We ran r2SCAN meta-GGA on Cu₃YPb₂Sr₂O₈ [No. 53] and found that its effective hole mass along the crystallographic c axis is 0.34 m0 and its hole effective mass along the a axis is 0.50 m0. When NaLi2AsBr6 [R3] is calculated with r²SCAN+rVV10, the effective hole mass parallel to the ab plane is 2.6 m0 and the effective hole mass along the crystallographic c axis is 4.1 m0. When Ra2CrN3 [P-1] is calculated with r2SCAN meta-GGA, the hole effective mass at 19° from the normal to the ab plane is 3.0 m0, the effective mass of holes at an angle of 14° to [11̄0] is 11 m0 and the effective mass of holes at an angle of 15° to [111] is 21 m0. We ran r²SCAN+rVV10 on C7H4Ag2O6S [C2/c] and found that its effective hole mass along the crystallographic c axis is 1.8 m0. We ran r²SCAN+rVV10 on Ba₂MnSe₃ (barium manganese selenide) [No. 62] and found that its effective hole mass along the crystallographic c axis is 1.4 m0, its hole effective mass along the a axis is 2.7 m0 and its effective hole mass parallel to b is 7.8 m0. When Tm₂S₂ICl [No. 25] is calculated with r²SCAN+rVV10, the hole effective mass along the a axis is 0.27 m0, the effective hole mass parallel to b is 1.7 m0 and the effective hole mass along the crystallographic c axis is 18 m0. We ran r2SCAN meta-GGA on RbNdSiC₄N₈ [No. 82] and found that its effective hole mass parallel to the ab plane is 3.2 m0 and its effective hole mass along the crystallographic c axis is 11 m0. When Rb₃TlW₂S₈ (rubidium thallium tungsten sulfide) [No. 164] is calculated with r²SCAN+rVV10, the effective hole mass parallel to the ab plane is 0.98 m0 and the effective hole mass along the crystallographic c axis is 3.9 m0. We ran r²SCAN+U on K₂TlUBr₈ (potassium thallium uranium bromide) [No. 10] and found that its effective hole mass parallel to b is 1.1 m0 and its effective mass of holes at an angle of 5° to [101] is 7.1 m0. We ran r2SCAN meta-GGA on In₂GeS₄ [No. 12] and found that its hole effective mass at 2° from the a axis is 0.31 m0, its effective hole mass parallel to b is 0.32 m0 and its hole effective mass at 2° from the normal to the ab plane is 2.8 m0. When Ca2AlVO6 [P21/c] is calculated with r2SCAN meta-GGA, the hole effective mass at 8° from the normal to the ab plane is 2.5 m0, the hole effective mass at 8° from the a axis is 2.8 m0 and the effective hole mass parallel to b is 3.1 m0. We ran r²SCAN+rVV10 on Na2SrThS4 [P2/m] and found that its effective mass of holes at an angle of 5° to [101] is 0.84 m0, its effective hole mass parallel to b is 3.3 m0 and its effective mass of holes at an angle of 7° to [101̄] is 8.9 m0. We ran r²SCAN+rVV10 on C₁₄H₁₂N₂S₄ [No. 14] and found that its effective mass of holes at an angle of 9° to [101̄] is 13 m0, its effective hole mass parallel to b is 18 m0 and its effective mass of holes at an angle of 19° to [101] is 20 m0. When LiTlThS₃ (lithium thallium thorium sulfide) [No. 63] is calculated with r²SCAN+rVV10, the hole effective mass along the a axis is 0.54 m0, the effective hole mass parallel to b is 0.90 m0 and the effective hole mass along the crystallographic c axis is 0.97 m0. We ran r²SCAN+rVV10 on K₄Au₂BiSb (potassium gold bismuth antimonide) [No. 38] and found that its hole effective mass along the a axis is 1.2 m0, its effective hole mass along the crystallographic c axis is 1.5 m0 and its effective hole mass parallel to b is 2.2 m0. When SrMnSe₂O₆ [No. 14] is calculated with r²SCAN+U, the effective mass of holes at 4° to the c-axis is 32 m0. We ran r²SCAN+rVV10 on K2LiCaBr5 [Cmc21] and found that its hole effective mass along the a axis is 2.4 m0, its effective hole mass along the crystallographic c axis is 4.9 m0 and its effective hole mass parallel to b is 40 m0. We ran r²SCAN+rVV10 on Ca2TeAt2 [P-3m1] and found that its effective hole mass parallel to the ab plane is 0.94 m0 and its effective hole mass along the crystallographic c axis is 1.0 m0. When CsLiZn2H6 [C2/c] is calculated with r2SCAN meta-GGA, the hole effective mass at 2° from the normal to the ab plane is 1.0 m0, the effective hole mass parallel to b is 1.2 m0 and the hole effective mass at 2° from the a axis is 5.9 m0. When CrVO₄ (chromium vanadium oxide) [No. 13] is calculated with r²SCAN+U, the valence-band hole effective mass at an angle of 21° to the reciprocal axis a* is 2.2 m0, the effective mass of holes at 21° to the c-axis is 11 m0 and the effective hole mass parallel to b is 26 m0. When C₄H₆S₄ [No. 14] is calculated with r²SCAN+rVV10, the hole effective mass at 12° from the normal to the ab plane is 1.6 m0, the hole effective mass at 12° from the a axis is 4.7 m0 and the effective hole mass parallel to b is 7.0 m0. When Na₂Pb₃Br₈ (sodium lead bromide) [No. 12] is calculated with r²SCAN+rVV10, the hole effective mass at 20° from the a axis is 1.6 m0, the hole effective mass at 20° from the normal to the ab plane is 4.5 m0 and the effective hole mass parallel to b is 6.5 m0. When HfRb₂I₄Br₂ [No. 139] is calculated with r²SCAN+rVV10, the effective hole mass parallel to the ab plane is 0.62 m0 and the effective hole mass along the crystallographic c axis is 23 m0. When K₃LaY₂Se₆ (potassium lanthanum yttrium selenide) [No. 12] is calculated with r²SCAN+rVV10, the hole effective mass along the a axis is 0.62 m0, the effective hole mass parallel to b is 0.62 m0 and the m_h* (⊥ ab plane) is 3.1 m0.